Simulation summary

[ωB97M-V with measured sublimation enthalpies] reaction Ir(C2H4)2(acac)(g) + 9/4 CH3OH(g) → Ir(s) + 2 CH2CO(g) + 9/4 CO(g) + 5 CH4(g), acac: acetylacetonate (remark: this method missed its lab check): change in enthalpy on reaction, ΔH, at 298 K = -0.39 eV
[CCSD(T) with measured sublimation enthalpies and rev-vdW-DF2's formation energy of the solid] reaction Ti(N(CH3)2)3Cp(g) + 2 SiH3Cl(g) → TiSi2(s) + CpH(g) + 3 CH3NCH2(g) + 3 H2(g) + 2 HCl(g): change in enthalpy on reaction, ΔH, at 298 K = 4.80 eV
[ωB97M(2) with measured sublimation enthalpies] the reaction Ru(dmbd)(CO)3(g) + 5 O3(g) → Ru(s) + 9 CO2(g) + 5 H2(g), dmbd: 2,3-dimethylbutadiene (remark: the same calculation in ωB97M-V missed its lab check): change in enthalpy on reaction, ΔH, at 298 K = -40.16 eV